cubic perovskite barium zirconate (+4.5% shear deformation between [110] and [001]) was studied in SG4, where its E_strain equals 7.863 meV atom⁻¹ and its shear stress equals 3.830 GPa.